We ran optB88-vdW on Al1 Ta3 (space group No. 166) and found that its density of states within about 0.2 eV of the Fermi level is 0.840 states/eV per atom and its mean Fermi velocity is 4.420 10⁵ m/s.

When ordered Si1.5Ge0.5C (space group No. 156) is calculated with PBE+SOC, the density of states within about 0.2 eV of the Fermi level is 0.245 states/eV per atom.

When ordered Hf0.5Zr0.5N (space group No. 123) (+1.6% biaxial strain in the (001) plane) is calculated with DFT (PBEsol), the density of states within about 0.2 eV of the Fermi level is 0.316 states/eV per atom, the mean Fermi velocity is 9.947 10⁵ m/s, the energy relative to the unstrained cell is 10.92 meV/atom and the mean in-plane stress, positive in tension is 9.421 GPa.

When Cr1 Mn2 Sn1 (space group No. 225) is calculated with DFT (PBE) (remark: doubtful), the density of states within about 0.2 eV of the Fermi level is 1.228 states/eV per atom, the mean Fermi velocity is 1.545 10⁵ m/s and the largest spin moment on one atom is 2.345 μB.

When In2TeS (space group R-3m) (at 2 GPa) is calculated with DFT (PBEsol), the density of states within about 0.2 eV of the Fermi level is 0.447 states/eV per atom and the mean Fermi velocity is 7.826 10⁵ m/s.

We ran DFT (PBE) on an atomically thin sheet of Mo1 Se1 Te1 (+1.5% biaxial strain in its plane) (remark: doubtful) and found that its density of states within about 0.2 eV of the Fermi level is 0.206 states/eV per atom.

When CuSn4 (space group Ccce) (+1.5% biaxial strain in the (010) plane) is calculated with DFT (PBE) (remark: doubtful), the density of states within about 0.2 eV of the Fermi level is 0.498 states/eV per atom and the energy relative to the unstrained cell is 3.554 meV/atom.

When Ge2 Ti1 W1 (space group No. 25) is calculated with DFT (PBE), the density of states within about 0.2 eV of the Fermi level is 0.430 states/eV per atom and the mean Fermi velocity is 5.581 10⁵ m/s.

We ran r2SCAN meta-GGA on cubic CaVO3 (space group No. 221) (at 6 GPa) and found that its density of states within about 0.2 eV of the Fermi level is 0.308 states/eV per atom and its spin polarisation near the Fermi level is 43.54 %.

We ran DFT-LDA on PbReS2Se2 (space group P3m1) (at 1.5 GPa) and found that its density of states within about 0.2 eV of the Fermi level is 0.847 states/eV per atom.

We ran rSCAN on ordered In0.8Ga0.2Bi (space group No. 160) (remark: doubtful) and found that its density of states within about 0.2 eV of the Fermi level is 0.088 states/eV per atom.

When Mn1 Ni6 Pt1 (space group No. 25) is calculated with r2SCAN meta-GGA, the density of states within about 0.2 eV of the Fermi level is 1.078 states/eV per atom, the spin polarisation near the Fermi level is -71.95 % and the largest spin moment on one atom is 3.617 μB.

We ran DFT (PBE) on CSi7 (space group Pm) (-3% uniaxial strain along [100]) and found that its density of states within about 0.2 eV of the Fermi level is 0.085 states/eV per atom, its energy relative to the unstrained cell is 12.23 meV/atom and its uniaxial stress, positive in tension is -7.339 GPa.

When C3 Ge1 Pb3 Sn1 (space group No. 6) (-2% biaxial strain in the (100) plane) is calculated with DFT (PBE), the density of states within about 0.2 eV of the Fermi level is 0.204 states/eV per atom, the energy relative to the unstrained cell is 7.998 meV/atom and the mean in-plane stress, positive in tension is -2.942 GPa.

When Se6 Sn2 Ta1 (space group No. 164) (+2% biaxial strain in the (0001) plane) is calculated with PBE+D3(BJ), the density of states within about 0.2 eV of the Fermi level is 0.291 states/eV per atom, the energy relative to the unstrained cell is 7.816 meV/atom and the mean in-plane stress, positive in tension is 2.495 GPa.

When an atomically thin sheet of Nb1 S1 Se1 is calculated with DFT (PBE), the density of states within about 0.2 eV of the Fermi level is 0.930 states/eV per atom.